First-principles data

Calculations on pyrochlore bismuth iridate (+0.75% (111) biaxial strain) with PBEsol yield a reflectance R at λ = 589 nm of 16.96 %, an index of refraction n for 589 nm light of 2.325, an extinction coefficient at 589 nm of 0.378, an index of refraction n for 193 nm light of 1.722 and an extinction coefficient at 193 nm of 1.627.
Calculations on orthorhombic iron cobalt platinum boride (Fe4Co3PtB4) (No. 38) with PBEsol (remark: doubtful: two programs disagree under PBEsol) yield a reflectance R at λ = 589 nm of 56.21 %, an extinction coefficient at 589 nm of 3.407 and an extinction coefficient at 193 nm of 1.969.